Simulation summary

Task: estimate the BEEF-vdW result for VPtSe4 (space group C2/m).
Answer: net magnetic moment μ 0.17 μB/atom

Task: estimate the DFT-PBEsol result for CrFe5Ni6 (space group C2/m) (remark: doubtful).
Answer: net magnetic moment μ 1.11 μB/atom

Task: estimate the DFT-HSE06 result for Fe4PtPd2Ni3 (space group P4mm).
Answer: net magnetic moment μ 1.63 μB/atom

Q: What does optPBE-vdW give for Co2Pd4Ni5 (space group C2/m)?
A: The net magnetic moment μ is 0.74 μB/atom.

Task: estimate the DFT-PBEsol result for Hf4Zr4Ir4Co3Ni (space group P-43m) (remark: not the ground state).
Answer: net magnetic moment μ 0.17 μB/atom

Task: estimate the HISS result for Mn4GaGe (space group Cmcm).
Answer: net magnetic moment μ 2.70 μB/atom

Q: What does DFT-HSE06 give for a (110) film of MgPd2Cu (about 11 Å thick, with Mn for the outermost Cu)?
A: The net magnetic moment μ is 0.48 μB/atom.

Q: What does DFT-PBEsol give for a (0 0 1)-oriented surface of MnAlSi (space group P4/nmm) (film 5.7 angstroms in thickness) (remark: doubtful)?
A: The net magnetic moment μ is 0.58 μB/atom.

Q: What does DFT-HSE06 give for a (10-10)-oriented surface of GdPt2In (space group P63/mmc) (film 7.9 angstroms in thickness)?
A: The net magnetic moment μ is 1.84 μB/atom.

Q: What does DFT-HSE06 give for a (1 0 0)-oriented surface of MgMnPd6 (space group I4mm) (film 7.8 angstroms in thickness)?
A: The net magnetic moment μ is 0.70 μB/atom.

Task: estimate the vdW-DF-cx result for a (1 0 0)-oriented surface of MnFeGe (space group Pnma) (film 12.8 angstroms in thickness).
Answer: net magnetic moment μ 1.67 μB/atom

Q: What does DFT-HSE06 give for the (010) surface of La2ZnRhO6 (space group P21/c) (11.3 Å film)?
A: The net magnetic moment μ is 0.10 μB/atom.

Q: What does DFT-PBEsol give for a (1 1 0)-oriented surface of MnFeAl2 (space group Cmcm) (film 4.1 angstroms in thickness)?
A: The net magnetic moment μ is 1.15 μB/atom.

Task: estimate the DFT-PBEsol result for VInGa3 (space group R-3m).
Answer: net magnetic moment μ 0.12 μB/atom

Q: What does DFT-PBEsol give for TiMn4Te4 (space group I4/m) (remark: doubtful)?
A: The net magnetic moment μ is 1.06 μB/atom.

Q: What does DFT-HSE06 give for VNbO4 (space group C2/c)?
A: The net magnetic moment μ is 0.33 μB/atom.

Task: estimate the DFT-r2SCAN result for wurtzite manganese monotelluride (remark: not the ground state).
Answer: net magnetic moment μ 2.50 μB/atom

Q: What does DFT-PBEsol give for a (1 0 0)-oriented surface of ScCo4Sb2 (space group P42/mnm) (film 7.3 angstroms in thickness)?
A: The net magnetic moment μ is 0.83 μB/atom.

Q: What does DFT-HSE06 give for a (0 0 1)-oriented surface of MnNiGe (space group Pnma) (film 10.5 angstroms in thickness)?
A: The net magnetic moment μ is 1.27 μB/atom.

Task: estimate the HISS result for a (1 1 0)-oriented surface of MnCoO4 (space group Imma) (film 8.0 angstroms in thickness).
Answer: net magnetic moment μ 0.67 μB/atom

Q: What does DFT-PBEsol give for a (0 0 1)-oriented surface of Cr3Co (space group Cmcm) (film 4.0 angstroms in thickness) (remark: doubtful)?
A: The net magnetic moment μ is 0.42 μB/atom.

Q: What does DFT-HSE06 give for a (0 1 0)-oriented surface of double perovskite Ca2NiWO6 (film 11.0 angstroms in thickness)?
A: The net magnetic moment μ is 0.20 μB/atom.

Q: What does DFT-r2SCAN give for a (1 0 0)-oriented surface of UCu2Ge2 (space group I4/mmm) (film 4.0 angstroms in thickness)?
A: The net magnetic moment μ is 0.60 μB/atom.

Q: What does DFT-r2SCAN give for a (0 0 1)-oriented surface of ZnVO3 (space group P-1) (film 19.9 angstroms in thickness)?
A: The net magnetic moment μ is 0.20 μB/atom.

Q: What does DFT-r2SCAN give for CoPd4Ni3 (space group P3m1)?
A: The net magnetic moment μ is 0.69 μB/atom.

Q: What does SOGGA give for Ba2UMnS4O2 (space group I4/mmm)?
A: The net magnetic moment μ is 0.50 μB/atom.

Task: estimate the DFT-r2SCAN result for Ba2LaRuO6 (space group Fm-3m) (remark: not the ground state).
Answer: net magnetic moment μ 0.30 μB/atom

Q: What does vdW-DF-C09 give for Ta2Co3Ru (space group R-3m)?
A: The net magnetic moment μ is 0.00 μB/atom.

Q: What does LDA+U give for TbB2 (space group P6/mmm)?
A: The net magnetic moment μ is 2.11 μB/atom.

Q: What does DFT-r2SCAN give for a (0 0 1)-oriented surface of neptunium mononitride (space group Fm-3m) (film 9.6 angstroms in thickness)?
A: The net magnetic moment μ is 1.71 μB/atom.

Task: estimate the DFT-PBEsol result for nickel (space group Fm-3m).
Answer: net magnetic moment μ 0.63 μB/atom
Experimentally, it has a saturation moment per atom of 0.605 μB (absolute saturation).

Q: What does DFT-PBEsol give for a (010) film of MnFe3Co (about 8 Å thick (on the ordered crystal's own axes), with Pd for the outermost Mn)?
A: The net magnetic moment μ is 2.01 μB/atom.